DFT results

[r²SCAN-D4//ωB97X-D3(BJ)] gas-phase dissociative ionization e⁻ + WOF4(OMe2) → WOF3(OMe2)⁺ + F + 2 e⁻ (remark: not checked against measurements): thermochemical threshold at 0 K = 12.51 eV
[r²SCAN-D4//ωB97X-D3(BJ)] gas-phase dissociative ionization e⁻ + SiMe2(iBu) → SiMe(iBu) + CH3⁺ + 2 e⁻ (remark: not checked against measurements): thermochemical threshold at 0 K = 12.93 eV
[B2GP-PLYP-D3(BJ)//ωB97X-D3(BJ)] the gas-phase dissociative ionization e⁻ + TaFCl3 → TaCl3⁺ + F + 2 e⁻ (remark: not checked against measurements): thermochemical threshold at 0 K = 13.36 eV
[ωB97M-V//ωB97X-D3(BJ)] the gas-phase ion-pair formation e⁻ + InMe(SH) → In(SH)⁺ + CH3⁻ + e⁻ (remark: not checked against measurements): thermochemical threshold at 0 K = 9.33 eV
[r²SCAN-D4//ωB97X-D3(BJ)] dissociative electron attachment to gas-phase NbBr producing Nb⁻ and Br (remark: not checked against measurements; includes a large, rough spin-orbit shift; an atom's spin-orbit lowering may be too small): thermochemical threshold at 0 K = 3.45 eV
[PBE0-D3(BJ)//ωB97X-D3(BJ)] the gas-phase dissociative ionization e⁻ + RhCl(NH2) → Rh(NH2)⁺ + Cl + 2 e⁻ (remark: not checked against measurements; a ground state's spin is unsure): thermochemical threshold at 0 K = 10.85 eV
[B2GP-PLYP-D3(BJ)//ωB97X-D3(BJ)] gas-phase ion-pair formation e⁻ + CoCp(PH3) → Co(PH3)⁺ + Cp⁻ + e⁻ (remark: not checked against measurements): thermochemical threshold at 0 K = 7.99 eV
[B2GP-PLYP-D3(BJ)//ωB97X-D3(BJ)] gas-phase dissociative electron attachment e⁻ + SnMe3(SiCl3) → SnMe3⁻ + SiCl3 (remark: not checked against measurements): thermochemical threshold at 0 K = 1.51 eV